First-principles data

r2SCAN+rVV10 run on diamond(111), with one F on each top C atom, etch step (*C)3CF + F(g) → (*C)2CF2 + *C• (F• breaking the C-C back bond), 0.88 nm² cell finished: ZPE correction to the activation energy from the adsorbed state = -0.03 eV, ZPVE correction to the saddle-point energy relative to isolated reactants = -0.02 eV, zero-point energy change upon adsorption prior to reaction = 0.01 eV
r2SCAN+rVV10 run on fluorinated bixbyite In2O3(111), with 3.4 F per nm², ligand transfer F* + Al(CH3)3 → CH3* + AlF(CH3)2, which hands CH3 to a top In atom (originally bonded to 3 O and 3 F; already with 2 CH3 in place of as many F; already 2.7 Å from its original site), 1.78 nm² cell (remark: the reagent may bind far more strongly at the surface's O) finished: ZPE correction to the activation energy from the adsorbed state = -0.01 eV, zero-point energy change upon adsorption prior to reaction = 0.01 eV
r2SCAN+rVV10 run on (0001)-oriented β-Si3N4 covered by OH and NH species at respective areal densities of 6.0 and 6.0 per nm², etch step (*N)2SiF2 + HF(g) → (*N)SiF3 + *NH (HF breaking the Si-N back bond; once the site has reacted with 1 HF; the site also has a dative bond to *NH2), 1.50 nm² cell (remark: the saddle covers only part of the step; the surface is metastable, as it has a lower form) finished: zero-point energy correction to the barrier relative to the adsorbed reactant = -0.07 eV, ΔE_ZPE of the transition state vs. separated reactants = 0.01 eV
r2SCAN+rVV10 run on hydroxylated monoclinic ZrO2 (-111) with a bridging OH density of 4.5 nm⁻², reaction O-H* + Ta(NMe2)5 → O-Ta(NMe2)4* + HNMe2 (first ligand exchange), 1.33 nm² cell finished: ZPE correction to the activation energy relative to the adsorbed state = -0.05 eV, change in zero-point energy from the separated reactants to the transition state = -0.07 eV, ΔZPE (separated reactants → separated products) = -0.02 eV
r2SCAN+rVV10 run on (110) surface of germanium with every outermost atom terminated by a single hydrogen atom, etch step (*Ge)(*GeH)2Ge(OH) + H2O(g) → (*GeH)2Ge(OH)2 + *GeH (H2O breaking the Ge-Ge back bond), 1.36 nm² cell (remark: the saddle covers only part of the step) finished: zero-point energy correction to the barrier relative to the adsorbed reactant = -0.13 eV, ΔE_ZPE of the transition state vs. separated reactants = -0.06 eV
r2SCAN+rVV10 run on α-cristobalite SiO2(101) with 4.9 single silanols per nm², reaction O-H* + VO(OiPr)3 → O-V(OH)(OiPr)3* (addition across a double bond), 1.63 nm² cell finished: ZPE correction to the activation barrier, relative to the adsorbed state = -0.10 eV, ΔE_ZPE of the TS with respect to the separated reactants = -0.10 eV, ZPE shift of the initial-state adsorption energy (before reaction) = 0.00 eV, zero-point energy correction to the reaction energy from the separated reactants to the product = 0.02 eV
r2SCAN+rVV10 run on TiN(111) where the next N layer is entirely NH, reaction N-TiCl3* + H → N-TiCl2* + HCl (ligand's removal by a hydrogen atom; following N-H* + TiCl4 → N-TiCl3* + HCl; the grafted Ti is bonded to one N and two NH of the surface), 0.93 nm² cell finished: ZPE correction to the activation barrier, relative to the adsorbed state = 0.00 eV, ΔE_ZPE of the TS with respect to the separated reactants = 0.04 eV, ZPE shift of the initial-state adsorption energy (before reaction) = 0.05 eV, ΔZPE of reaction (separated reactants → separated products) = 0.17 eV
r2SCAN+rVV10 run on W(110) clean surface, reaction TiCl2* → TiCl* + Cl* (further dissociation; following TiCl4 → TiCl3* + Cl* and then TiCl3* → TiCl2* + Cl*; the grafted Ti is bonded to four W of the surface), 1.13 nm² cell finished: zero-point correction to the activation barrier = -0.01 eV, ΔE_ZPE of the reaction = 0.00 eV
r2SCAN+rVV10 run on clean InAs(001)-β2(2×4), reaction H2O(g) → OH* + H* (dissociative adsorption) at the two atoms of one dimer (bare As and bare As), the dimer is a top one, 2.96 nm² cell (remark: the adsorbed state is at another site) finished: ZPE correction to the activation barrier, relative to the adsorbed state = -0.17 eV, ZPE shift of the initial-state adsorption energy (before reaction) = 0.08 eV
r2SCAN+rVV10 run on Si(110) with a monolayer of hydrogen (one H bound to each top Si), reaction Si-H* + InMe3 → Si-InMe2* + CH4 (ligand exchange on a hydrogen-ended surface), 1.25 nm² cell finished: ZPE correction to the activation energy relative to the adsorbed state = -0.03 eV, change in zero-point energy from the separated reactants to the transition state = 0.01 eV, ZPE(adsorbed pre-reaction complex) − ZPE(separated reactants) = 0.04 eV, ΔZPE (separated reactants → separated products) = 0.09 eV
r2SCAN+rVV10 run on monolayer-H-covered 4H-SiC(000-1), one H per top-layer C atom, etch step (*Si)3CH + O(g) → (*Si)3C• + OH(g) (O• taking H), 0.98 nm² cell (remark: on the hexagonally stacked one of this polytype's two terraces; the gas has taken charge in one state, which semilocal DFT tends to put too low) finished: ZPE correction to the activation energy from the adsorbed state = -0.08 eV, zero-point energy change upon adsorption prior to reaction = 0 eV
r2SCAN+rVV10 run on amorphous InGaZnO4 with a surface OH density of 6.9 nm⁻², reaction O-H* + Sn(tBu)(NMe2)3 → O-Sn(tBu)(NMe2)2* + HNMe2 (first ligand exchange), 1.16 nm² cell (remark: one patch of a glass that a learned potential made) finished: ZPE correction to the activation energy relative to the adsorbed state = -0.08 eV, change in zero-point energy from the separated reactants to the transition state = -0.08 eV, ZPE(adsorbed pre-reaction complex) − ZPE(separated reactants) = 0.00 eV, ΔZPE (separated reactants → separated products) = 0.01 eV